First-principles data

Si(OH)2(CH3)(NHSiH3) + H3PO4 = Si(OH)2(CH3)(OP(O)(OH)2) + SiH3(NH2) (aqueous, forward reaction), undissociated solutes at 1 mol L⁻¹ in pure water, no explicit solvent molecules by PBE0-D3(BJ)/SMD//B3LYP-D4 (remark: checked against only a few measurements) => reaction free energy at 25 °C -35.6 kJ/mol
Si(111) with every top Si atom bearing a single H, etch step (*Si)SiF3 + H2O(g) → *SiH + SiF3(OH)(g) (H2O breaking the last Si-Si back bond), surface area of 1.15 nm² per cell by transition-state theory on rev-vdW-DF2//r2SCAN+rVV10 (remark: r2SCAN+rVV10 missed its lab check on barriers) => common logarithm of the reaction frequency per free site in s⁻¹ at 25 °C, gas supplied at 1 Torr -18.4, common logarithm of the reaction frequency per free site in s⁻¹ at 250 °C, gas supplied at 1 Torr -9.5, common logarithm of the reaction frequency per free site in s⁻¹ at 600 °C, gas supplied at 1 Torr -4.6, log10 of the unimolecular rate constant in s⁻¹ at 25 °C, adsorbed state to transition state -11.5
gaseous SeO3, name: selenium trioxide by B2GP-PLYP-D3(BJ)//ωB97X-D3(BJ) (remark: not checked against measurements) => ionization energy (adiabatic) 12.53 eV, vertical electron affinity EA_v 1.54 eV, first VDE of the corresponding monoanion 4.02 eV
a Si dangling bond (backed by three C) near the interface of SiO2 on the polar faces of 4H-SiC, 0.8 Å into the 4H-SiC from interface 1, the Si face, (0001), of 4H-SiC against SiO2, total charge 0, reaction: Si-H + HCl → Si-Cl + H2 by r2SCAN + harmonic transition-state theory (remark: one path at one site in one model; only H's modes are counted; no tunnelling; not checked against measurements) => forward kinetic isotope effect, k_H/k_D, at 125 °C 1.4, forward kinetic isotope effect, k_H/k_D, at 400 °C 1.2, H/D KIE for the reverse step at 125 °C 1.1, H/D KIE for the reverse step at 400 °C 1.3
2H-tungsten disulfide, Pd_W by DD-RSH-CAM (remark: less sure for a partly filled d or f shell) => (0/−1) defect level above the top of the valence band 0.67 eV, (0/−1) defect level below the bottom of the conduction band 0.95 eV
interstitial molecular O2 in amorphous gallium zinc oxide (Ga:Zn = 1:5), void-edge site that at charge 0 holds end-on triplet O2, distal O not bonded to a metal, proximal O 2.47 Å from Zn, E_F at the conduction band bottom, measured against gas-phase O2 by HSE06 (relaxed in HSE06) (remark: a learned potential made the glass; not checked against measurements, and a related check on crystals missed; without dispersion; one site in one model; includes a lasting rearrangement of the glass) => defect formation energy, q = -2 -0.88 eV
otherwise H-passivated 4H-SiC (000-1) surface, reaction H(g) + SiH2Cl* → SiH2* + HCl(g) (abstraction by a radical) at a surface C atom, a neighbouring C is H-terminated, 0.98 nm² supercell by HSE06-D3(BJ)//r2SCAN+rVV10 (remark: r2SCAN+rVV10 missed its lab check on barriers) => barrier height ΔE‡ referenced to the adsorbed reactant state 0.62 eV, energy of the transition state with respect to the infinitely separated reactants 0.58 eV, reverse barrier height measured from the adsorbed product state 0.49 eV, overall E_a (max. rise from any state to a later state, incl. desorption) 0.62 eV
pseudomorphic Os on Ag(100), 2 monolayers by r2SCAN+rVV10 => work function Φ 5.31 eV, d_min(first layer–Ag_sub) 2.93 Å, mean Bader charge per first-layer atom 0.03 e, abs(m_s) per atom in the topmost layer, Hirshfeld partitioning 0.21 μ_B, d-band center of the top layer relative to the Fermi level -1.74 eV
HfZrO4 [Pc], N on O's site next to a vacancy of O, polar orthorhombic phase, Hf and Zr in alternate (001) planes, charge 0, spin 1/2, on the O site with 1 Hf and 2 Zr at a mean 2.11 Å and the O site with 2 Hf and 2 Zr at a mean 2.19 Å, about C1 symmetry, nucleus: Hf with 6 O at 2.06 to 2.27 Å and 1 N at 2.15 Å, 6.1 Å from the atom with the most spin by PBEsol on HSE06 geometries (remark: the isotropic part lacks core polarization) => isotropic hyperfine coupling constant of ¹⁷⁷Hf 27.5 MHz, dipolar ¹⁷⁷Hf hyperfine coupling constant T (A∥ = a_iso + 2T) 0.93 MHz
Nb(SH)3 → Nb(SH)2 + SH (gas phase) by CCSD(T)//ωB97X-D3(BJ) (remark: not checked against measurements; the neutral has a lower form) => ΔE_diss(0 K) 3.54 eV
flake-C10 adsorbed on Mo(110), flake-C10: two fused rings of six bare carbon atoms by r2SCAN+rVV10//rev-vdW-DF2 (remark: the same calculation in rev-vdW-DF2 missed its lab check) => reaction energy of formation from gaseous CH4 and gaseous H2 14.13 eV
wurtzite Al0.67Sc0.33N(0001) film sandwiched between two Mo(110) electrodes under short-circuit boundary conditions, 10 cation layers thick, ordered alloy with zigzag minority-cation chains, bcc Mo strained to match the film, abrupt interfaces, single domain by TASK on r2SCAN+rVV10 geometries (remark: the same calculation in r2SCAN+rVV10 missed its lab check; includes any change in the interface's bonding) => change in electron Schottky barrier height on polarization reversal (P away from minus toward the electrode) -0.44 eV
reaction IrCl(CO)(g) + e⁻ → IrCl⁺(g) + CO(g) + 2e⁻ by B2GP-PLYP-D3(BJ)//ωB97X-D3(BJ) (remark: not checked against measurements) => E_th (thermochemical, 0 K) 11.82 eV
CH2CHCCH adsorbed on Rh(211) by detailed balance with unit sticking on rev-vdW-DF2 (remark: this method missed its lab check on binding energies) => log10 of the desorption rate constant in s⁻¹ at 200 °C -22.2, log10 of the desorption rate constant in s⁻¹ at 300 °C -14.9, log10 of the desorption rate constant in s⁻¹ at 400 °C -9.9
otherwise clean Si(001)-(2×1) with all first-layer atoms being Ge, reaction SiCl2* → SiCl* + Cl* (decomposition of an adsorbed fragment; the group's Cl moves to a surface Ge atom that is two bonds from its site) bridging the two atoms of one dimer (Ge and Ge), A = 2.36 nm² per surface cell by r2SCAN+rVV10 => transition-state interatomic distance of the Cl–Ge bond made in the reaction 2.34 Å, d(Si–Cl) at the TS (bond cleaved) 2.78 Å, lower bound on the imaginary mode frequency at the first-order saddle point 101 cm^-1
OH- and NH-terminated β-Si3N4(0001) (6.0 OH/nm², 6.0 NH/nm²), bis(dimethylamino)dimethylsilane adsorbed, lateral cell area 1.50 nm², under 10 Pa of gas by transition-state theory on ωB97M-V//r2SCAN+rVV10 (remark: not checked against measurements; the slab has a lower form) => log10 θ_eq of the intact molecule at 250 °C, neglecting reactions -5.5
FE KNbO3 (tetragonal, P4mm, (001) orientation) contacted on both sides by TiC(001) electrodes shorted together, 16 cation planes thick, ending in NbO2 below and KO above, rock-salt TiC strained to fit the film, abrupt single-domain model, polarized away from the top interface, planes counted from the interface that the polarization points away from by r2SCAN+rVV10 (remark: not checked against measurements; the electrode is strained by up to 8.1%) => average cation charge from Bader analysis in cation layer 13 0.83 e, average cation charge from Bader analysis in cation layer 14 2.85 e, average cation charge from Bader analysis in cation layer 15 0.83 e, average cation charge from Bader analysis in cation layer 16 2.61 e
zinc-blende GaAs [F-43m], interstitial N, charge -1 by HSE06 (remark: from a small supercell, whose images affect the defect strongly) => distance between N and its nearest As neighbour 1.84 Å, distance between N and its nearest Ga neighbour 1.87 Å, interatomic distance r_N–Ga (2nd nearest Ga) 1.90 Å
Cu(CH3N(CH3)CH2CH(CH2)O)(dmap) adsorbed on Al-terminated θ-CuAl2(001), dmap: 1-dimethylamino-2-propoxide by rev-vdW-DF2 (remark: a bond is so stretched that an adsorbate may be little more than its pieces) => q_Bader(ads) -2.43 e, work-function difference between the surface with and without the adsorbate, one adsorbate per 1.83 nm² -1.10 eV, highest adsorbate normal-mode frequency (harmonic approximation) 3071 cm^-1
perovskite SrTiO3 with 1 Al for Ti and 1 F for O in 4 formula units, lowest arrangement found, stress-free, space group P4 by DD-PBE0 on r2SCAN+rVV10 geometries (remark: not checked against measurements) => calculated band gap 3.35 eV
gas-phase ion-pair formation e⁻ + SiH(NMe2)3 → Si(NMe2)3⁺ + H⁻ + e⁻ by B2GP-PLYP-D3(BJ)//ωB97X-D3(BJ) (remark: not checked against measurements) => E_th (thermochemical, 0 K) 8.21 eV
an isolated pair of neutral Ti and Cd atoms, lowest electronic state found, relative to the separate atoms by scalar-relativistic CCSD(T) (remark: not checked against measurements) => E_int at R = 0.3 Å 7064.5 eV, E_int at R = 0.35 Å 4753.1 eV, E_int at R = 0.4 Å 3329.1 eV, E_int at R = 0.45 Å 2404.6 eV, E_int at R = 0.5 Å 1785.8 eV, E_int at R = 0.6 Å 1015.8 eV
a-InGaZnO4 at a low density of 5.53 g/cm³, O atom (bonded to 2 In and 1 Zn; 3.56 Å from the defect) at interstitial H (charge -1; as a hydroxyl; nearest metals Ga at 2.4 Å, Ga at 2.5 Å, Zn at 2.5 Å, Zn at 2.7 Å and In at 2.9 Å) by r2SCAN (remark: not checked against measurements; a learned potential made the glass; metals trap two of the electrons, and in HSE06 such forms are almost never as stable as charge +1; includes a lasting rearrangement of the glass; without the cell's charged background, about 0.2 eV higher per unit of positive charge; with the core hole its sign may differ) => initial-state contribution to the O 1s binding energy shift from the average over O atoms in the defect-free film 0.02 eV, O 1s BE shift (initial state only, same atom, defective minus pristine) 0.15 eV
the gas-phase dissociative electron attachment e⁻ + Ta(OEt)4 → Ta(OEt)3⁻ + OEt by r2SCAN-D4//ωB97X-D3(BJ) (remark: not checked against measurements; a structure keeps a stray imaginary mode) => E_th (thermochemical, 0 K) 4.18 eV